Simulation summary

monoclinic gallium(III) oxide, Br_O, charge +2, spin 1/2, on the O site with 3 Ga at a mean 1.91 Å, about C1 symmetry, nucleus: Br with 3 Ga at 2.48 to 2.64 Å and 2 O at 2.51 to 2.81 Å, part of the defect, 2.51 Å from the atom with the most spin by PBEsol on HSE06 geometries (remark: this charge is never the stable one; the isotropic part lacks core polarization) → a_iso for bromine-79 263 MHz, anisotropic ⁷⁹Br hyperfine constant b (A∥ = a + 2b) 246 MHz